| Compound | Case | Functional | Remark | Energy gain on adsorption of an isolated atom, E(slab) + E(free atom) − E(adatom/slab) [eV] |
|---|---|---|---|---|
| single Nb adatom on clean RuAl(110) | no chemical reaction with the support | r2SCAN+rVV10 | this method missed its lab check; the program warned about an electronic state; the slab's magnetism may be an artefact | 6.33 |